First-principles data

amorphous Al₂O₃ with 7.2×10¹⁴ OH/cm², reaction O-H* + HfCpCl3 → O-Hf(C5H5)Cl2* + HCl (HfCpCl3 = trichloro(cyclopentadienyl)hafnium), 1.11 nm² cell by HSE06-D3(BJ)//r2SCAN+rVV10 (remark: not checked against measurements; one patch of a glass that a learned potential made; other bonds change too; the slab has a lower form) -> reaction energy (from the separated reactants to the adsorbed products) -1.33 eV, reaction energy (from the separated reactants to the separated products) -0.81 eV, desorption energy of the gaseous product 0.52 eV
strained Si₀.₇₅Ge₀.₂₅(001)-(2×1):H, lattice-matched in plane to Si (−1.0%), with the reaction site excluded from the H coverage, reaction Cl* + H* → HCl(g) (recombinative desorption) at the two atoms of one dimer (Si-Cl and Si-H), 2.36 nm² cell by rev-vdW-DF2//r2SCAN+rVV10 (remark: not checked against measurements; one random arrangement of the alloy) -> reaction energy (to the separated products) 2.76 eV, reaction energy (to the adsorbed products, before desorption) 2.52 eV, desorption energy of the gaseous product 0.24 eV
amorphous Si₃N₄ with 4.3 NH₂ and 4.3 NH per 100 Å² of surface, reaction [C2H3O2]* + Hf(NEtMe)4 → NEtMe* + [C2H3O2]Hf(NEtMe)3 (Hf(NEtMe)4 = tetrakis(ethylmethylamido)hafnium) at a full inhibitor layer of acetic acid (bound by AcOH + NH2* → C2H3O2* + NH3; 4.3 per nm²), 1.16 nm² cell by r2SCAN+rVV10 (remark: not checked against measurements; its edge-sharing tetrahedra may be unusually reactive; one patch of a glass that a learned potential made; the slab has a lower form) -> reaction energy (from the separated reactants to the adsorbed products) -1.41 eV, reaction energy (from the separated reactants to the separated products) -0.67 eV
7 at.% F-doped silica glass (SiOF) modeled as Si₃₆F₈O₆₈, reaction Si-O + H2 → Si-H + H-O of one molecule with one Si-O bond, at one 1.62 Å bond picked for a low transition state, with the attacked Si bonded to 1 F and 3 O, and the leaving O to 2 Si at an angle of 122° to the bond by rev-vdW-DF2 on r2SCAN+rVV10 geometries (remark: the same calculation in r2SCAN+rVV10 missed its lab check on reaction energies; the glass is a bond-switching model) -> reaction energy (from the free gas and the empty glass, negative if favourable) 1.09 eV
amorphous HfO₂ with 6.7×10¹⁴ OH/cm², reaction O-H* + Hf(OtBu)4 → O-Hf(OtBu)3* + tBuOH (Hf(OtBu)4 = tetrakis(tert-butoxo)hafnium), 2.39 nm² cell by rev-vdW-DF2//r2SCAN+rVV10 (remark: not checked against measurements; includes a surface proton's move; one patch of a glass that a learned potential made) -> reaction energy (from the separated reactants to the adsorbed products) -1.67 eV, reaction energy (from the separated reactants to the separated products) -1.07 eV, desorption energy of the gaseous product 0.60 eV
reaction CH₂C(CH₂)NC(CH₃)NCCH₂* → CH₃C(N)NC(CH₂)CH₂* + CH₂C* on Ni-terminated δ-Ni₂Si(100) (axes b < a < c) by r2SCAN+rVV10//rev-vdW-DF2 (remark: not checked against measurements) -> reaction energy (each species adsorbed separately) -0.12 eV
reaction Ti(NH2)CpCl3* → TiCp(NH)Cl3* + H* on N/Ti-terminated TiN(100) by optB88-vdW//rev-vdW-DF2 (remark: this method puts whole depositions too far uphill) -> reaction energy (each species adsorbed separately) 0.64 eV
Si₀.₅Ge₀.₅(100)-(2×1), with one Cl on each dimer atom, etch step (*Ge)2GeCl2 → the surface without it + GeCl2(g) (GeCl2 leaving; once the site has reacted with 1 Cl2), at a site where one Ge atom starts bonded to Cl at 2.14, Cl at 2.25, Ge at 2.43, Ge at 2.53 Å, 1.22 nm² cell by r2SCAN+rVV10 (remark: this method missed its lab check on desorption; includes the strain of a crowded layer; one random arrangement of the alloy) -> reaction energy (to the separated products) 0.80 eV, desorption energy of the gaseous product 0.31 eV
splitting of surface-bound Al(CH₃) into one aluminum adatom and adsorbed CH₃ on the (10-11) face of ruthenium by RPBE//rev-vdW-DF2 (remark: this method puts whole depositions too far uphill) -> reaction energy (each species adsorbed separately) 0.31 eV
reaction Cu(cyclo[CH2CH2CHCHCH2CHCHCH])* → Cu* + cyclo[CH2CH2CHCHCH2CHCHCH]* on Al-terminated θ-CuAl2(001) by optB88-vdW//rev-vdW-DF2 (remark: this method puts whole depositions too far uphill; the surface itself rearranges) -> reaction energy (each species adsorbed separately) 0.08 eV
amorphous TiO₂ with 4.1×10¹⁴ OH/cm², reaction [C6H6N]* + HfCl4 → Cl* + [C6H6N]HfCl3 at a full inhibitor layer of aniline (bound by aniline + OH* → C6H6N* + H2O; 2.7 per nm²), less one molecule per cell,, 1.46 nm² cell by HSE06-D3(BJ)//r2SCAN+rVV10 (remark: not checked against measurements; in the adsorbed product the ligand only bridges to the surface; one patch of a glass that a learned potential made) -> reaction energy (from the separated reactants to the adsorbed products) -1.56 eV
the reaction CH3CH2CHC* → CH3CHCHC* + H* on Si-terminated NbSi2(10-12) by RPBE//rev-vdW-DF2 (remark: not checked against measurements) -> reaction energy (each species adsorbed separately) -0.09 eV
(110) NiAl with 4.3 Br nm⁻² on its terrace, etch step *AlBr + *Br → AlBr2(g) (the Al is an adatom, and takes Br from the terrace), 0.92 nm² cell by r2SCAN+rVV10 (remark: not checked against measurements) -> reaction energy (to the adsorbed products, before desorption) -0.22 eV, reaction energy (to the adsorbed product in its lowest form found) -0.34 eV
amorphous SiO₂ with 4.1×10¹⁴ OH/cm², reaction O-H* + Ru(tmm)(CO)3 → O-Ru(CO)3(tmm·H)* (Ru(tmm)(CO)3 = tricarbonyl(trimethylenemethane)ruthenium) at a full inhibitor layer of (tert-butyl)(dimethylamino)dimethylsilane (bound by SiMe2(tBu)(NMe2) + H* → SiC6H15* + C2H7N; 2.1 per nm²), less one molecule per cell,, 1.45 nm² cell by r2SCAN+rVV10 (remark: not checked against measurements; one patch of a glass that a learned potential made; the slab has a lower form) -> reaction energy (from the separated reactants to the adsorbed products) -0.47 eV
dimerized Si(100)-(2×1) with one terminal Si-F bond per dimer atom, etch step (*Si)2(*SiF)SiF + HF(g) → (*Si)(*SiF)SiF2 + *SiH (HF breaking the Si-Si back bond; doped with P; P in place of a subsurface Si, two bonds from the site), 1.18 nm² cell by rev-vdW-DF2//r2SCAN+rVV10 (remark: not checked against measurements; a state is metallic, and so sensitive to the k-mesh; for very heavy doping, and the dopant's effect is uncertain by about 0.1 eV) -> reaction energy (from the separated reactants to the product) -0.50 eV
reaction Ti(CH3CH(CH2)CH3)I3* → Ti(CH3C(CH2)CH3)I3* + H* on Al-terminated γ-TiAl(110) by RPBE//rev-vdW-DF2 (remark: this method puts whole depositions too far uphill) -> reaction energy (each species adsorbed separately) 0.43 eV
amorphous MoO3 with 4.1 OH per nm² (a model of molybdenum's native oxide), reaction O-H* + MoO2Cl2 → O-MoO2Cl* + HCl at a full inhibitor layer of (dimethylamino)trimethylsilane (bound by SiMe3(NMe2) + H* → SiC3H9* + C2H7N; 2.7 per nm²), 1.46 nm² cell by optB88-vdW//r2SCAN+rVV10 (remark: not checked against measurements; a surface atom is drawn up, over an unknown barrier; one patch of a glass that a learned potential made) -> reaction energy (from the separated reactants to the separated products) 0.08 eV
amorphous Ta2O5, reaction Ta-O + HF → Ta-F + H-O of one molecule with one Ta-O bond, at one 1.89 Å bond picked for a low product, with the attacked Ta bonded to 6 O, and the leaving O to 2 Ta at an angle of 151° to the bond by PBE0-D3(BJ) on r2SCAN+rVV10 geometries (remark: the same calculation in r2SCAN+rVV10 missed its lab check on reaction energies; a learned potential made the glass; other bonds change too; the search is unsure in glasses with a metal; the molecule splits at another bond first; the attacked bond doesn't fully break) -> reaction energy (from the free gas and the empty glass, negative if favourable) -1.14 eV
fluorinated monoclinic ZrO2(-111), with 18.0 F per nm², etch step *ZrF4 + HCl(g) → *ZrF4-Cl + H (on 1 O) (HCl splitting its H-Cl bond), at a site with one Zr that starts bonded to O at 1.97, O at 1.99, O at 2.24, F at 2.02, F at 2.07, F at 2.16 and F at 2.36 Å, 1.33 nm² cell by RPBE//r2SCAN+rVV10 (remark: not checked against measurements; the product is barely a minimum; the surface is metastable, as it has a lower form) -> reaction energy (from the separated reactants to the product) 2.26 eV
bare (110) face of tungsten, reaction Si(nBu)(OH)3 → Si(nBu)(OH)2* + OH* (Si(nBu)(OH)3 = butyltrihydroxysilane), 1.13 nm² cell by optB88-vdW//r2SCAN+rVV10 (remark: not checked against measurements) -> reaction energy (from the separated reactants to the adsorbed products, with the surface annealed) -2.34 eV
MoOBr(a) → MoBr(a) + O(a) on the Mo(110) facet by r2SCAN+rVV10//rev-vdW-DF2 (remark: this method puts whole depositions too far uphill) -> reaction energy (each species adsorbed separately) -0.04 eV
bare (111) face of copper, reaction HfCl4 → HfCl3* + Cl* at a full inhibitor layer of ethanethiol (bound by EtSH → C2H5S* + ½ H2; 6.1 per nm²), 1.48 nm² cell by r2SCAN+rVV10 (remark: not checked against measurements; a product has no bond to the surface, and might desorb; includes a rearrangement of the surface; the inhibitors move aside, over an unknown barrier) -> reaction energy (from the separated reactants to the adsorbed products) 0.04 eV
amorphous In2O3, reaction In-O + H2O → In-OH + H-O of one molecule with one In-O bond, at one 2.15 Å bond picked as typical, with the attacked In bonded to 5 O, and the leaving O to 4 In at angles of 96°, 102° and 110° to the bond by r2SCAN on r2SCAN+rVV10 geometries (remark: the same calculation in r2SCAN+rVV10 missed its lab check on reaction energies; a learned potential made the glass; other bonds change too; the search is unsure in glasses with a metal; the molecule falls apart with no barrier; the attacked bond doesn't fully break; counted from a lower form of the glass) -> reaction energy (from the free gas and the empty glass, negative if favourable) 0.78 eV
PFO(a) → PF(a) + O(a) on the Ir(111) facet by optB88-vdW//rev-vdW-DF2 (remark: not checked against measurements) -> reaction energy (each species adsorbed separately) 0.38 eV